Simulation summary

LuScSbBi [R3m], (11-20) surface, 4.3 Å film by WC => surface energy 0.98 J/m2
rhombohedral ZnS (zinc(II) sulfide) [#160], (11-20) slab, 7.7 Å thick film by PBEsol+D3(BJ) (remark: doubtful: it includes the strain energy of another functional's geometry) => surface energy 0.82 J/m2
bcc chromium metal, (111) slab, 6.5 Å thick film by PBEsol => surface energy 3.97 J/m2; vs measured: Cr (Im-3m): mean surface energy = 2.3 J/m² (at the melting point)
rock-salt TiC [Fm-3m], (110) surface, 7.6 Å film by PBE (remark: doubtful: it includes the strain energy of another functional's geometry) => surface energy 3.61 J/m2; vs measured: TiC (Fm-3m): mean surface energy = 1.19 J/m² (face)
trigonal PdPtSbBi [#156], (11-20) slab, 4.2 Å thick film by BLYP (remark: doubtful: it includes the strain energy of another functional's geometry) => surface energy 0.27 J/m2
cubic LiZn [#221], (110) slab, 12.9 Å thick film by PBE (remark: doubtful: it includes the strain energy of another functional's geometry) => surface energy 0.58 J/m2
orthorhombic NaTaO3 (sodium tantalum oxide) [#63], (100) slab, 3.6 Å thick film by PBE => surface energy 0.37 J/m2
orthorhombic WGeSi [#63], (100) slab, 4.6 Å thick film by LDA (remark: doubtful: it includes the strain energy of another functional's geometry) => surface energy 2.21 J/m2
tetragonal ordered Zr0.5Ti0.5S [#99], (110) slab, 7.4 Å thick film by PBEsol => surface energy 0.71 J/m2
Sb4SeTe5 [C2/m], (010) surface, 8.5 Å film by PBE (remark: doubtful: it includes the strain energy of another functional's geometry) => surface energy 0.37 J/m2
MnP-type rhodium monogermanide, (001) slab, 16.1 Å thick film by PBEsol => surface energy 1.81 J/m2
CoPtSi2 [Pmc21], (010) surface, 17.7 Å film by PBEsol => surface energy 2.36 J/m2
Pd2GeSi [Pmn21], (100) surface, 6.9 Å film by PET-OMat-S (machine-learned potential) => surface energy 1.06 J/m2
CuPt-ordered Ga0.5Al0.5As, (11-20) slab, 10.1 Å thick film by PBE+D3 (remark: doubtful: it includes the strain energy of another functional's geometry) => surface energy 0.84 J/m2
NaLiH4N2 [Fdd2], (010) surface, 10.5 Å film by PBEsol+D3(BJ) (remark: doubtful: it includes the strain energy of another functional's geometry) => surface energy 0.41 J/m2
rhombohedral PbCdSSe [#160], (11-20) slab, 4.0 Å thick film by LDA (remark: doubtful: it includes the strain energy of another functional's geometry) => surface energy 0.29 J/m2